Computed values

With rev-vdW-DF2, we obtain for Rh(cyclo[C(CHCH3)CHCHCHCH]) adsorbed on Rh(111) precovered with 4.0 N per nm² (lateral cell area: 1.01 nm²) a d_min(Rh_ads-Rh_surf) of 2.61 angstrom, a closest C(ads)–Rh(surf) contact of 2.17 angstrom, a d_max(C-C) within the adsorbate of 1.53 angstrom and a longest Rh–C bond in the adsorbed species of 2.27 angstrom.